DFT results

[hybrid DFT (HSE06)] Hf2 N1 Zn1 (11-20) surface in R-3m, 9.6 Å thin film (remark: doubtful: it includes the strain energy of another functional's geometry): specific surface energy = 2.10 J/m2
[BEEF-vdW] Al1 B2 Ca1 Ga1 O7 in R3c (remark: doubtful): hole eff. mass (directional harmonic avg.) = 6.358 m₀
[DFT (r2SCAN)] AuPO4 in C2/c: isotropic shear modulus μ (Hill approximation) = 18.63 GPa, Hill-averaged Young's modulus = 47.06 GPa, ν (Hill average) = 0.263, isotropic aggregate V_P = 3.181 km s⁻¹, transverse wave speed c_T in a polycrystalline solid = 1.803 km s⁻¹, Debye temperature Θ_D from the average sound velocity = 247.1 K
[SevenNet-0 (machine-learned potential)] Bi3SbS2Se2Te2 in Cm (remark: doubtful: it includes the strain energy of another functional's geometry): heat of formation = -0.32 eV/atom
[hybrid DFT (HSE06)] Li2 Nb1 O3 in C2/m, vanadium dopant on a Nb site, substitution level 1/6: unit-cell edge length a = 5.173 Å, b-axis lattice constant = 8.820 Å, lattice constant c = 5.198 Å, average distance from the dopant site to its 6 nearest neighbors = 2.021 Å, relative change in volume per atom = -1.226 %
[hybrid DFT (HSE06)] Co3 Ni2 Pt1 (11-20) surface in P3m1, 7.7 Å thin film (remark: doubtful: it includes the strain energy of another functional's geometry): specific surface energy = 1.65 J/m2
[MACE-MPA-0 (machine-learned potential)] Hf4 Nb1 Zn5 in P4/mmm: atomic volume = 17.5 Å³ per atom
[DFT-LDA] Br6 Mg2 V1 in C2/m, two-dimensional crystal, 2-layer-thick film: IP = 4.67 eV
[DFT-LDA] Ba1 In1 Sr1 (110) surface in F-43m, 14.4 Å thin film: mean density of states in a window of roughly ±0.2 eV centred on E_F = 1.471 states/eV per atom
[DFT (PBEsol)] Pd2AuSn4 in R-3m, neutral Au-on-Pd antisite, 28-atom cell, from the pure elements: defect formation enthalpy ΔH_f = 0.81 eV
[hybrid DFT (HSE06)] W3MoN4 in Pmn21, (010) surface, 11.4 Å film: E_vac − E_F = 4.33 eV
[DD-RSH-CAM] Cs1 In5 S8 in C2/m: calculated widest gap in the density of states around E_F = 2.682 eV, calculated highest occupied to lowest unoccupied eigenvalue gap = 2.682 eV
[DFT (r2SCAN)] S7 Ta1 Te1 W3 in P1, neutral vacancy on the S sublattice (V_S) (site 4 of 7), 24 atoms per supercell: mean density of states in a window of roughly ±0.4 eV centred on E_F = 0.164 states/eV per atom
[hybrid DFT (HSE06)] Al1 Ga2 In4 P7 in R3m, Cd dopant on an In site (Cd_In) (site 3 of 4), substitution level 1/12 (remark: doubtful): calculated widest gap in the density of states around E_F = 1.347 eV
[r²SCAN+SOC] Ba1 P1 Pd1 in P-6m2, neutral Pd-on-P antisite defect (Pd_P), 24-atom cell, μ_i = μ_i(pure element) (remark: doubtful: it includes the strain energy of another functional's geometry): defect formation enthalpy ΔH_f = 1.83 eV
[DFT (PBEsol)] Al8 Cu4 U1 in I4/mmm, neutral U-on-Cu antisite defect (U_Cu), 26 atoms per supercell: mean density of states in a window of roughly ±0.4 eV centred on E_F = 0.829 states/eV per atom, spin polarization around the Fermi energy = 17.88 %, total spin magnetic moment of the cell = 2.107 Bohr magnetons, maximum atom-resolved spin moment = 2.123 Bohr magnetons
[DFT (r2SCAN)] RbCdGeAs2 in P-1, (010) surface, 15.6 Å film: EA = 2.62 eV
[DFT (PBEsol)] Sc5ZrAu4 in P4/mmm, (101) surface, 9.8 Å film: E_vac − E_F = 3.80 eV
[DFT (r2SCAN)] Co1 Mn2 Ni8 Pt1 in P2/m, neutral Ni-on-Mn antisite defect (Ni_Mn), 24 atoms per supercell: mean density of states in a window of roughly ±0.4 eV centred on E_F = 0.898 states/eV per atom, spin polarization around the Fermi energy = -60.76 %, total spin magnetic moment of the cell = 28.05 Bohr magnetons, maximum atom-resolved spin moment = 3.667 Bohr magnetons
[DFT (r2SCAN)] Ba1 Ni2 Sb1 Sn1 (100) surface in P4/nmm, 4.5 Å thin film: specific surface energy = 0.71 J/m2
[PBEsol+DMFT] Ni3 O6 Tl1 (100) surface in C2/m, 9.4 Å thin film: maximum dynamically screened moment of a d shell in the paramagnetic state = 0.924 Bohr magnetons, maximum instantaneous local moment of a d shell = 1.366 Bohr magnetons
[PET-MAD-S 1.6 (machine-learned potential)] Al2B4PAs5 in Cm, Sb substituting for As (site 3 of 5), 1 in 15: substitutional energy = 0.87 eV
[hybrid DFT (HSE06)] Ga1 Mg1 Ni1 Sr1 (11-20) surface in R3m, 4.2 Å thin film: calculated E_gap = 0.00 eV
[BEEF-vdW] As5 Bi1 Y6 in C2/m (remark: doubtful: it includes the strain energy of another functional's geometry): heat of formation = -1.39 eV/atom
[SevenNet-0+D3(BJ) (machine-learned potential)] Ag1 Al1 Hg2 Se4 in I-42m, In dopant on a Hg site (In_Hg), substitution level 1/8: substitutional energy = -0.75 eV
[PBEsol+DMFT] Fe1 Ga1 Ir1 Ti1 (110) surface in F-43m, 6.3 Å thin film: calculated E_gap = 0.00 eV
[DFT (PBEsol)] Ca1 Si3 Zn4 in P4/mmm, neutral interstitial Ca (Ca_i), 32 atoms per supercell: mean density of states in a window of roughly ±0.4 eV centred on E_F = 0.232 states/eV per atom
[DFT (r2SCAN)] spinel Ni2GeO4, Se dopant on a Ni site (Se_Ni), substitution level 1/8: total spin magnetic moment of the cell = 14 Bohr magnetons, maximum atom-resolved spin moment = 1.688 Bohr magnetons
[DFT (r2SCAN)] Cd2 Mg1 Se5 Sn2 in Cm, neutral vacancy on the Sn sublattice (V_Sn) (site 2 of 2), 30 atoms per supercell: average nearest-neighbor outward relaxation at the defect site = 0.086 Å, largest host-atom relaxation distance = 0.165 Å
[DFT (r2SCAN)] Hf1 Ni1 Ru1 Sc1 in F-43m, Au dopant on a Ru site (Au_Ru), substitution level 1/8: unit-cell edge length a = 6.400 Å, average distance from the dopant site to its 8 nearest neighbors = 2.832 Å, relative change in volume per atom = 1.244 %
[hybrid DFT (HSE06)] Mo2 N3 Ta1 (10-10) surface in P-31m, 12.9 Å thin film: E_vac − E_F = 3.71 eV
[r²SCAN+SOC] wolframite InNbO4 (010) surface, 11.6 Å thin film: IP = 7.30 eV